First-principles data

crystal  symmetry  method  electron effective mass m* [mₑ]
BiO₅SbSi  Cm, no. 8  r²SCAN  0.42
O₄Sc₂Zn  R3m, no. 160  r²SCAN  0.80